DFT results

N interstitial at the coincidence-site interface between Si-terminated CoSi2(111) and Ta-terminated WC-type TaN(0001), solute coverage 1 atom per 0.86 nm², 7:12 coincidence cell, 10.9° rotation, TaN strained -2.2% and -2.2% by PBEsol (remark: the same calculation in r2SCAN missed its lab check; an idealized interface, with no sites tried inside the TaN; the conductor would break within itself first) -> free-surface minus interface segregation energy per solute atom (Rice-Wang, negative = embrittling), with the solute on the CoSi2 fracture surface 1.43 eV
OH-terminated amorphous SiO2 (4.1 OH nm⁻²), etch step (*O)2SiF2 + NH3(g) → (*O)SiF2(NH2) + *OH (NH3 breaking the Si-O back bond; once the site has reacted with 1 HF), Si site with initial bond lengths Si-F 1.57, 1.58 Å and Si-O 1.59, 1.61 Å, breaking the 1.59 Å bond, 1.45 nm² cell by r²SCAN+rVV10 (remark: one patch of a glass that a learned potential made; one site of one small amorphous model; other bonds change too; the saddle covers only part of the step; the surface is metastable, as it has a lower form; so low a frequency is only rough) -> lower bound on the imaginary frequency of the transition state 177 cm^-1
rhombohedral AlF3, As_F, atoms exchanged with reservoirs of the pure elements by HSE06 (remark: not checked against measurements) -> charge-state 0 formation energy (E_F at the VB maximum) 9.94 eV, charge-state -1 formation energy (E_F at the VB maximum) 17.37 eV, charge-state -2 formation energy (E_F at the VB maximum) 26.57 eV
gas-phase reaction ReCp(CO)2(NMe3) → ReCp(CO)(NMe3) + CO by PBE0-D3(BJ) (remark: not checked against measurements) -> bond dissociation enthalpy at 298 K 291.6 kJ/mol, reaction entropy ΔS_r (298 K, 1 bar) 175 J/(mol K)
Ru2Si (space group Pnma, no. 62), Ru excess of 0.2 at.% by PBEsol + transition-state theory with r²SCAN vibrations (remark: the same calculation in r2SCAN missed its lab check on diffusion in compounds; a lower path may exist) -> Arrhenius activation energy of the b-axis mass-transport diffusion coefficient of complete formula units (not a tracer coefficient) at 300 °C 3.69 eV, log10[D_f.u. (cm² s⁻¹)] for net mass transport, not tracer diffusion, at 100 °C, ∥ b -50.9, log10[D_f.u. (cm² s⁻¹)] for net mass transport, not tracer diffusion, at 300 °C, ∥ b -33.5, log10[D_f.u. (cm² s⁻¹)] for net mass transport, not tracer diffusion, at 400 °C, ∥ b -28.7
layered hexagonal (held flat) AlN with Ca on 12.5% of the cation sites and Ge on 12.5% of the cation sites, stress-free, one quasi-random Al36Ca6Ge6N48 cell by r²SCAN+rVV10 -> ECN(Al) 4.3, mean bond length at Al sites 1.952 Å, ECN(Ge) 4.5, mean bond length at Ge sites 1.942 Å, ECN(Ca) 4.8, mean bond length at Ca sites 2.233 Å
dissociation of InCl2(NiPr2) into InCl(NiPr2) and Cl in the gas phase by r²SCAN-D4//ωB97X-D3(BJ) (remark: not checked against measurements) -> bond dissociation energy (BDE) at 0 K 3.62 eV
thermal ALD of Ni2Si on Ni-terminated δ-Ni2Si(100) (axes b < a < c) from Ni(dmap)2, then SiH3Cl, doses: 10 Pa for 2 s then 100 Pa for 10 s, with 5 s purges, dmap: 1-dimethylamino-2-propoxide by a mean-field microkinetic model on optB88-vdW//rev-vdW-DF2 (worse than guessing on published processes) (remark: this model missed its lab check; growth from the precursor alone may be false; the model has no sink for the precursor's carbon, so any that stays limits growth; some by-products' volatility is assumed; saturation is unsure, as dense layers rebuild the surface; no growth of Ni2Si, with solid SiO2 favoured; that may be false, as this functional puts deposition too far uphill) -> net growth per cycle of nickel at a deposition temperature of 100 °C 0.00 atoms/nm², net growth per cycle of silicon at a deposition temperature of 100 °C 0.00 atoms/nm², net growth per cycle of nickel at a deposition temperature of 300 °C 0.00 atoms/nm², net growth per cycle of silicon at a deposition temperature of 300 °C 0.00 atoms/nm²
bare Cu(111) surface, reaction Ru(EtCp)2 → C14H17Ru* + H* (by C-H scission; Ru(EtCp)2 = bis(ethylcyclopentadienyl)ruthenium) at a full inhibitor layer of diethyl sulfide (bound by Et2S → C4H9S* + ½ H2; 2.7 per nm²), surface cell area 1.48 nm² by r²SCAN+rVV10 (remark: not checked against measurements; an unconfirmed saddle; the inhibitors move aside, over an unknown barrier) -> TS energy relative to separated reactants 1.08 eV, reaction barrier from the adsorbed state 1.73 eV, ΔE‡ shift of the TS level by the inhibitor (inhibited − uninhibited, best site on each) 1.12 eV
electron-induced dipolar dissociation of gaseous NbO2Cl into Cl⁻ and NbO2⁺ by PBE0-D3(BJ)//ωB97X-D3(BJ) (remark: not checked against measurements) -> reaction threshold energy from thermochemistry at 0 K 9.04 eV
gaseous SiMe(OMe), name: methoxo(methyl)silicon by ωB97X-D3(BJ) -> zero-point energy 2.140 eV
β-Si3N4(0001) with 6.0 OH and 6.0 NH per nm², carrying the product of O-H* + MoOF4 → O-MoOF3* + HF, reaction MoOF3* + H2 → MoHF3(OH)*, surface cell area 1.50 nm² by HSE06-D3(BJ)//r²SCAN+rVV10 (remark: not checked against measurements; the precursor's own reaction is doubtful; the slab has a lower form) -> reaction barrier from the adsorbed state 2.37 eV, TS energy relative to separated reactants 2.25 eV, reaction energy from the separated reactants to the adsorbed products, with the surface annealed 1.10 eV